Relaxed structures from a DFT study of N on As's site at the As core of the perfect 60° dislocation in GaAs (F-43m)

They can include metastable forms and reference structures, such as a clean host or a free molecule. Learned potentials proposed many of the starting structures, and made any amorphous part.

The defect in the dipole's cell (As287Ga288N), relaxed in r2SCAN:
576
Lattice="18.9511 -19.7375 -0.8986 22.6495 19.7375 0.508 0 0 16.0337" pbc="T T T"
As 24.838 -0.445 -0.228
As 23.028 -3.727 0.015
Ga 18.339 -2.891 0.009
Ga 25.332 -2.884 0.013
Ga 23.193 -6.193 0.141
As 16.093 -3.756 0.12
As 20.654 -16.881 0.209
Ga 23.047 -16.068 0.214
As 23.2 -13.593 0.233
Ga 25.566 -12.8 0.24
As 25.616 -10.302 0.222
Ga 20.94 -9.473 0.225
As 20.885 -7.01 0.17
As 27.962 -6.93 0.196
Ga 16.269 -6.195 0.245
As 30.341 -3.446 0.186
Ga 16.128 -16.04 0.27
As 16.28 -13.584 0.336
Ga 18.59 -12.758 0.271
As 18.633 -10.301 0.279
Ga 27.956 -9.45 0.251
Ga 30.304 -6.005 0.265
Ga 14.066 -9.453 0.41
As 13.999 -7.025 0.431
As 11.781 -10.261 0.531
Ga 11.604 -2.966 0.47
Ga 32.877 -2.745 0.492
As 11.098 -0.593 0.483
As 7.163 -7.032 0.738
Ga 9.453 -6.264 0.669
As 40.418 -0.446 0.662
As 33.503 -0.322 0.741
Ga 35.912 0.446 0.695
As 36.462 2.872 0.842
As 9.409 -3.873 0.865
Ga 5.15 -2.866 0.892
As 5.606 -0.46 1.046
Ga 1.195 0.423 1.048
Ga 32.144 3.976 1.013
Ga 34.445 7.067 0.971
As 29.908 3.114 1.149
As 32.136 6.366 1.069
As 8.825 2.588 1.172
Ga 11.343 3.402 1.246
As 11.316 5.973 1.233
Ga 27.57 7.081 1.245
Ga 29.822 10.3 1.171
Ga 8.046 0.115 1.332
Ga 13.65 6.901 1.312
As 13.659 9.428 1.264
As 27.531 9.501 1.262
Ga 16.002 10.258 1.341
As 16.063 12.749 1.349
Ga 25.327 13.581 1.343
As 16.276 2.824 1.444
Ga 25.456 3.738 1.413
As 18.416 6.142 1.399
As 25.322 6.184 1.354
Ga 20.719 6.973 1.399
As 20.674 9.434 1.374
Ga 22.977 10.272 1.351
As 23.025 12.727 1.382
Ga 18.421 13.549 1.393
As 25.488 16.023 1.426
As 14.472 -0.544 1.522
As 23.222 2.851 1.501
Ga 18.573 3.674 1.48
As 18.615 16.015 1.456
Ga 20.989 16.856 1.464
Ga 16.703 0.375 1.676
Ga 23.637 0.411 1.732
As 21.383 -0.454 1.752
As 28.285 -0.364 1.772
As 19.528 -3.728 2.032
Ga 21.807 -2.896 1.988
As 26.613 -3.669 2.062
Ga 14.932 -2.919 2.11
Ga 28.956 -2.781 2.119
Ga 30.275 0.905 2.066
Ga 19.549 -16.045 2.223
Ga 22.055 -12.761 2.237
As 22.104 -10.292 2.23
Ga 24.436 -9.48 2.219
As 17.428 -7.021 2.244
As 24.4 -6.999 2.16
Ga 19.709 -6.184 2.166
Ga 26.724 -6.152 2.181
As 17.205 -16.892 2.262
As 19.72 -13.584 2.266
As 29.119 -10.313 2.272
Ga 17.493 -9.467 2.286
As 31.48 -6.897 2.301
Ga 15.186 -12.724 2.353
As 15.202 -10.287 2.39
Ga 33.855 -6.131 2.449
Ga 12.859 -6.2 2.456
As 12.719 -3.775 2.472
As 34.014 -3.644 2.504
Ga 10.637 -9.473 2.556
As 10.604 -7.068 2.622
Ga 36.448 -2.867 2.568
As 36.965 -0.434 2.688
Ga 39.349 0.412 2.677
Ga 6.087 -6.158 2.756
Ga 8.387 -2.661 2.845
Ga 32.575 0.731 2.789
As 6.173 -3.738 2.879
N 8.452 -0.774 2.945
Ga 35.466 3.799 2.865
As 2.253 -0.434 3.047
As 33.176 3.088 2.985
As 35.541 6.225 2.953
Ga 4.663 0.348 3.136
As 5.227 2.804 3.102
Ga 7.68 3.584 3.107
As 7.77 6.083 3.146
Ga 31.003 7.131 3.095
Ga 28.768 3.91 3.17
As 28.726 6.318 3.232
Ga 10.135 6.903 3.192
As 30.971 9.534 3.155
Ga 12.492 10.308 3.246
As 12.724 2.751 3.277
As 14.902 6.134 3.341
As 24.123 9.455 3.349
Ga 26.405 10.319 3.281
As 26.438 12.753 3.332
As 26.608 2.91 3.424
Ga 15.03 3.656 3.398
As 21.892 6.153 3.41
Ga 17.224 6.967 3.389
Ga 24.171 7.005 3.362
As 17.188 9.442 3.356
Ga 19.513 10.259 3.376
As 19.57 12.724 3.396
Ga 21.898 13.557 3.394
Ga 24.419 16.88 3.445
Ga 13.361 0.32 3.461
As 19.78 2.847 3.516
Ga 22.052 3.695 3.49
As 22.085 16.013 3.461
As 17.925 -0.45 3.741
Ga 20.184 0.398 3.715
Ga 27.055 0.492 3.724
As 24.836 -0.442 3.781
As 23.026 -3.724 4.022
Ga 18.349 -2.887 4.016
Ga 25.331 -2.882 4.022
Ga 23.193 -6.191 4.149
As 16.108 -3.755 4.126
As 20.659 -16.886 4.217
Ga 23.055 -16.064 4.197
As 23.202 -13.59 4.238
Ga 25.569 -12.801 4.247
As 25.617 -10.304 4.233
Ga 20.94 -9.472 4.232
As 20.885 -7.009 4.176
As 27.963 -6.934 4.21
Ga 16.28 -6.194 4.249
As 30.341 -3.446 4.195
Ga 16.128 -16.04 4.278
As 16.281 -13.583 4.342
Ga 18.59 -12.755 4.276
As 18.633 -10.298 4.284
Ga 27.958 -9.457 4.269
Ga 30.303 -6.006 4.276
Ga 14.072 -9.462 4.407
As 14.013 -7.037 4.421
As 11.783 -10.261 4.531
Ga 11.652 -2.908 4.532
Ga 32.876 -2.745 4.502
Ga 9.041 0.144 4.503
Ga 9.456 -6.207 4.609
As 11.421 -0.486 4.562
As 7.173 -7.007 4.738
As 9.421 -3.79 4.729
As 40.414 -0.445 4.676
As 33.502 -0.321 4.749
Ga 35.911 0.446 4.704
As 36.462 2.871 4.85
Ga 5.111 -2.816 4.878
As 5.869 -0.521 5.032
As 8.944 2.655 5.024
Ga 32.144 3.976 5.02
Ga 34.446 7.067 4.977
Ga 1.191 0.415 5.057
As 32.136 6.366 5.075
As 29.908 3.114 5.157
Ga 11.353 3.563 5.183
As 11.325 6.068 5.207
Ga 29.83 10.319 5.178
Ga 13.668 6.926 5.321
Ga 27.573 7.089 5.253
As 13.667 9.444 5.274
As 27.538 9.511 5.269
Ga 25.323 13.575 5.35
Ga 25.457 3.741 5.422
As 18.414 6.145 5.41
As 25.326 6.188 5.363
Ga 20.717 6.973 5.41
As 20.67 9.433 5.382
Ga 16.008 10.265 5.352
Ga 22.973 10.27 5.359
As 23.021 12.722 5.39
As 16.066 12.754 5.36
Ga 18.423 13.551 5.405
As 25.476 16.012 5.434
As 16.28 2.824 5.455
As 23.222 2.852 5.512
Ga 18.573 3.68 5.497
As 18.616 16.016 5.469
Ga 20.99 16.856 5.477
As 14.578 -0.516 5.603
Ga 16.783 0.394 5.743
Ga 23.635 0.411 5.743
As 21.381 -0.453 5.767
As 28.284 -0.365 5.78
As 19.531 -3.73 6.041
Ga 21.809 -2.896 5.999
As 26.611 -3.669 6.071
Ga 14.961 -2.9 6.119
Ga 28.955 -2.781 6.128
Ga 30.274 0.905 6.074
Ga 19.55 -16.043 6.224
Ga 22.055 -12.761 6.241
As 22.103 -10.291 6.238
Ga 24.436 -9.48 6.227
As 24.398 -6.999 6.169
Ga 19.711 -6.185 6.173
Ga 26.723 -6.152 6.191
As 17.205 -16.89 6.27
As 19.719 -13.581 6.273
As 29.121 -10.337 6.291
Ga 17.493 -9.468 6.293
As 17.429 -7.022 6.252
As 31.478 -6.901 6.311
Ga 15.186 -12.724 6.359
As 15.202 -10.288 6.395
Ga 12.879 -6.245 6.45
Ga 10.629 -9.452 6.54
Ga 33.853 -6.133 6.46
As 12.769 -3.834 6.465
As 34.012 -3.645 6.514
As 10.591 -7.04 6.586
Ga 36.447 -2.866 6.579
As 36.963 -0.433 6.7
Ga 12.538 0.25 6.696
Ga 39.347 0.413 6.688
Ga 6.07 -6.192 6.769
Ga 8.425 -3.025 6.829
Ga 32.573 0.731 6.797
As 6.135 -3.775 6.851
Ga 35.465 3.8 6.873
As 9.028 -0.67 7
As 2.281 -0.441 7.044
Ga 4.705 0.337 6.964
As 33.176 3.088 6.993
As 35.541 6.225 6.958
As 5.234 2.789 7.08
Ga 7.698 3.492 7.057
As 7.785 6.025 7.125
Ga 31.004 7.132 7.101
As 12.586 2.716 7.173
Ga 28.768 3.909 7.178
As 28.726 6.318 7.239
Ga 10.143 6.867 7.219
As 30.969 9.535 7.159
As 14.866 6.069 7.347
Ga 12.49 10.301 7.259
Ga 26.397 10.304 7.29
As 26.426 12.735 7.34
As 26.608 2.909 7.433
Ga 14.958 3.558 7.399
As 21.888 6.148 7.419
Ga 17.192 6.931 7.4
Ga 24.166 6.999 7.371
As 17.175 9.417 7.364
As 24.116 9.447 7.357
Ga 19.503 10.244 7.387
As 19.567 12.713 7.406
Ga 21.896 13.551 7.404
Ga 24.423 16.877 7.449
As 19.777 2.839 7.528
Ga 22.048 3.691 7.502
As 22.088 16.009 7.473
Ga 20.195 0.394 7.745
Ga 27.054 0.49 7.732
As 17.943 -0.455 7.792
As 24.835 -0.444 7.791
As 23.025 -3.727 8.034
Ga 18.343 -2.895 8.023
Ga 25.33 -2.883 8.032
As 20.666 -16.883 8.217
Ga 23.063 -16.072 8.187
As 23.206 -13.598 8.237
Ga 25.578 -12.828 8.232
As 25.621 -10.322 8.231
Ga 20.939 -9.472 8.24
As 20.882 -7.009 8.187
As 27.962 -6.939 8.218
Ga 23.192 -6.195 8.16
As 16.1 -3.761 8.155
As 30.339 -3.449 8.204
Ga 16.127 -16.037 8.285
Ga 18.589 -12.754 8.284
As 18.63 -10.297 8.293
Ga 27.959 -9.463 8.276
Ga 16.277 -6.192 8.256
Ga 30.302 -6.009 8.284
As 16.279 -13.581 8.351
Ga 14.071 -9.472 8.417
As 14.014 -7.052 8.435
As 11.106 -0.621 8.395
As 11.775 -10.252 8.523
Ga 11.654 -2.983 8.476
Ga 32.874 -2.746 8.511
Ga 9.471 -6.331 8.648
As 7.164 -7.042 8.747
As 40.428 -0.446 8.679
Ga 35.906 0.448 8.713
As 9.466 -3.952 8.771
As 33.498 -0.321 8.758
Ga 5.177 -2.87 8.89
As 36.46 2.875 8.859
Ga 8.131 0.329 9.035
Ga 1.212 0.418 9.049
Ga 32.144 3.976 9.027
Ga 34.441 7.074 8.977
As 5.706 -0.455 9.056
As 8.826 2.725 9.133
As 32.134 6.365 9.082
As 29.909 3.112 9.163
Ga 11.351 3.391 9.222
As 11.32 5.962 9.236
Ga 29.818 10.291 9.188
Ga 13.648 6.891 9.325
Ga 27.568 7.075 9.262
As 13.659 9.42 9.28
As 27.527 9.494 9.279
Ga 25.454 3.734 9.432
As 18.398 6.12 9.416
As 25.32 6.18 9.372
Ga 20.703 6.96 9.416
As 20.666 9.425 9.391
Ga 16 10.252 9.358
Ga 22.971 10.267 9.367
As 16.062 12.744 9.367
As 23.026 12.725 9.398
Ga 18.42 13.546 9.412
Ga 25.33 13.581 9.359
As 25.503 16.029 9.441
As 14.419 -0.647 9.489
As 16.231 2.772 9.459
As 23.22 2.846 9.522
Ga 18.529 3.646 9.495
As 18.616 16.013 9.477
Ga 20.991 16.855 9.484
Ga 16.608 0.302 9.725
As 21.387 -0.457 9.787
As 28.285 -0.367 9.787
Ga 23.64 0.408 9.758
Ga 21.804 -2.9 10.009
As 19.523 -3.732 10.055
As 26.611 -3.673 10.079
Ga 28.954 -2.784 10.136
Ga 30.274 0.903 10.083
Ga 19.553 -16.041 10.228
Ga 22.059 -12.765 10.246
As 22.104 -10.295 10.244
Ga 24.441 -9.497 10.233
As 24.4 -7.011 10.176
Ga 19.706 -6.186 10.185
Ga 26.722 -6.157 10.199
Ga 14.961 -2.903 10.175
As 17.207 -16.888 10.275
As 19.721 -13.581 10.279
As 29.123 -10.345 10.296
Ga 17.488 -9.468 10.303
As 17.423 -7.024 10.263
As 31.478 -6.906 10.318
Ga 15.183 -12.724 10.371
As 15.197 -10.29 10.409
Ga 12.867 -6.251 10.457
Ga 33.852 -6.135 10.466
As 12.759 -3.847 10.457
As 34.012 -3.647 10.521
Ga 10.638 -9.503 10.565
As 10.606 -7.107 10.626
Ga 36.446 -2.867 10.584
As 36.964 -0.433 10.703
Ga 39.347 0.415 10.686
Ga 6.076 -6.207 10.776
Ga 8.462 -3.079 10.823
Ga 32.573 0.733 10.807
As 6.161 -3.782 10.881
Ga 35.463 3.808 10.88
As 33.175 3.09 11.002
As 35.534 6.235 10.965
As 9.043 -0.714 11.11
As 2.276 -0.43 11.056
Ga 4.669 0.409 11.071
As 5.216 2.838 11.112
Ga 7.662 3.594 11.141
Ga 31 7.121 11.111
Ga 28.768 3.902 11.187
As 7.771 6.083 11.165
As 28.723 6.309 11.249
Ga 10.151 6.856 11.224
As 30.966 9.52 11.17
As 12.668 2.647 11.274
Ga 12.49 10.296 11.264
Ga 26.394 10.301 11.298
As 26.427 12.734 11.348
Ga 13.193 0.155 11.397
As 26.607 2.904 11.441
Ga 14.973 3.602 11.408
As 14.876 6.095 11.356
As 21.882 6.143 11.426
Ga 17.201 6.941 11.405
Ga 24.161 6.995 11.378
As 17.178 9.423 11.372
As 24.113 9.445 11.365
Ga 19.506 10.248 11.394
As 19.57 12.717 11.413
Ga 21.899 13.554 11.411
As 19.761 2.834 11.528
Ga 22.036 3.685 11.505
As 22.097 16.012 11.479
Ga 24.436 16.877 11.457
Ga 20.161 0.388 11.743
Ga 27.058 0.487 11.742
As 17.905 -0.469 11.761
As 24.84 -0.446 11.801
As 23.025 -3.731 12.04
Ga 18.339 -2.895 12.043
Ga 25.33 -2.885 12.039
As 20.652 -16.877 12.231
Ga 23.04 -16.05 12.221
Ga 20.938 -9.477 12.249
As 20.882 -7.013 12.194
As 27.963 -6.943 12.225
Ga 23.192 -6.198 12.164
As 16.107 -3.786 12.168
As 30.34 -3.45 12.211
Ga 16.129 -16.037 12.293
As 23.2 -13.583 12.256
Ga 18.589 -12.756 12.292
Ga 25.574 -12.815 12.279
As 18.629 -10.299 12.302
As 25.619 -10.315 12.255
Ga 27.961 -9.468 12.285
Ga 16.273 -6.215 12.278
Ga 30.302 -6.011 12.291
As 16.278 -13.581 12.361
Ga 14.066 -9.469 12.432
As 14.003 -7.049 12.449
As 11.144 -0.628 12.41
Ga 11.638 -3.004 12.47
Ga 32.874 -2.746 12.517
As 11.776 -10.263 12.558
Ga 9.472 -6.35 12.662
As 40.415 -0.444 12.683
Ga 35.91 0.449 12.718
As 7.162 -7.048 12.76
As 9.461 -3.973 12.797
As 33.501 -0.321 12.765
Ga 5.179 -2.87 12.913
As 36.461 2.876 12.864
Ga 32.143 3.974 13.038
Ga 34.443 7.066 12.998
As 5.715 -0.457 13.089
Ga 8.156 0.31 13.137
Ga 1.187 0.427 13.055
As 32.134 6.363 13.094
As 8.835 2.722 13.153
As 29.908 3.111 13.175
Ga 11.367 3.417 13.242
Ga 29.816 10.285 13.196
As 11.321 5.975 13.252
Ga 13.652 6.898 13.336
Ga 27.566 7.073 13.269
As 13.66 9.424 13.29
As 27.525 9.492 13.286
Ga 25.452 3.733 13.437
As 18.405 6.132 13.425
As 25.318 6.179 13.378
Ga 20.71 6.966 13.425
As 20.669 9.43 13.399
Ga 16.001 10.254 13.366
Ga 22.973 10.27 13.376
As 16.063 12.746 13.375
As 23.027 12.727 13.406
Ga 18.421 13.547 13.419
Ga 25.332 13.58 13.368
As 16.248 2.811 13.469
As 23.217 2.846 13.524
Ga 18.551 3.663 13.507
As 18.617 16.014 13.482
As 25.507 16.029 13.45
Ga 20.992 16.855 13.488
As 14.429 -0.558 13.596
Ga 16.667 0.362 13.708
As 21.382 -0.46 13.78
As 28.287 -0.366 13.797
Ga 23.634 0.407 13.76
Ga 21.806 -2.902 14.017
As 19.528 -3.735 14.064
As 26.612 -3.67 14.085
Ga 14.922 -2.928 14.133
Ga 28.956 -2.782 14.143
Ga 30.276 0.903 14.093
Ga 19.547 -16.041 14.246
Ga 24.434 -9.479 14.244
As 24.398 -7 14.184
Ga 19.708 -6.189 14.193
Ga 26.723 -6.152 14.203
As 17.204 -16.89 14.286
As 19.717 -13.581 14.29
Ga 22.052 -12.762 14.265
As 22.102 -10.293 14.255
As 29.122 -10.346 14.307
Ga 17.491 -9.474 14.316
As 17.427 -7.03 14.279
As 31.477 -6.904 14.326
Ga 15.184 -12.722 14.382
As 15.197 -10.284 14.423
Ga 12.859 -6.235 14.471
Ga 33.853 -6.134 14.473
As 12.722 -3.824 14.481
As 34.013 -3.645 14.528
Ga 10.631 -9.476 14.59
Ga 36.446 -2.866 14.591
As 10.593 -7.072 14.668
As 36.964 -0.432 14.711
Ga 39.348 0.414 14.699
Ga 6.076 -6.197 14.786
Ga 32.576 0.731 14.815
As 6.169 -3.774 14.9
Ga 8.48 -3.072 14.852
Ga 35.466 3.8 14.891
As 33.177 3.088 15.011
As 35.54 6.225 14.979
As 2.245 -0.428 15.056
Ga 4.618 0.417 15.068
As 5.208 2.833 15.124
Ga 31.001 7.125 15.121
As 8.992 -0.707 15.235
Ga 7.679 3.526 15.192
Ga 28.767 3.906 15.195
As 7.775 6.043 15.192
Ga 10.144 6.853 15.243
As 30.967 9.526 15.181
As 12.664 2.696 15.304
As 28.723 6.313 15.257
Ga 12.488 10.298 15.273
Ga 26.398 10.304 15.306
As 26.606 2.907 15.448
Ga 14.99 3.615 15.431
As 14.882 6.104 15.367
As 21.889 6.148 15.433
Ga 17.208 6.949 15.415
Ga 24.167 6.999 15.386
As 17.181 9.429 15.381
As 24.117 9.449 15.373
Ga 19.509 10.252 15.402
As 19.57 12.719 15.421
As 26.428 12.738 15.358
Ga 21.899 13.555 15.418
Ga 13.098 0.226 15.458
As 19.778 2.842 15.536
Ga 22.049 3.691 15.512
As 22.092 16.013 15.485
Ga 24.429 16.878 15.463
Ga 20.177 0.395 15.739
Ga 27.056 0.49 15.749
As 17.919 -0.458 15.754
